First-principles data

Crystal; Case; Method; Lowest zone-centre optic mode frequency (negative when imaginary) [cm^-1]
ordered WSe1.5S0.5; two-dimensional structure; Stillinger-Weber (force field); 121.9